First-principles data

Task: estimate the r2SCAN+rVV10 result for Bi3I6Te2Tl(001) surface in #5.
Answer: surface energy 0.19 J m-2

Task: estimate the DFT (r2SCAN) result for As2CaRh2(001) surface in #139.
Answer: surface energy 0.65 J m-2

Q: What does DFT (r2SCAN) give for BeGeMgN4Si(100) surface in #7?
A: The surface energy is 2.12 J m-2.

Task: estimate the DFT (r2SCAN) result for the (001) surface of chalcopyrite ZnSnP2 in I-42d (remark: may be polar).
Answer: surface energy 1.06 J m-2

Q: What does DFT (r2SCAN) give for the (100) surface of CuScS2 in Pnma?
A: The surface energy is 0.56 J m-2.

Q: What does r2SCAN+rVV10 give for the (110) surface of Sn5O6 in P21/c?
A: The surface energy is 0.70 J m-2.

Task: estimate the DFT (r2SCAN) result for Ge2Pt(100) surface in #58.
Answer: surface energy 1.18 J m-2

Task: estimate the DFT (r2SCAN) result for the (112) surface of Sc2NbB5 in Pmma.
Answer: surface energy 2.76 J m-2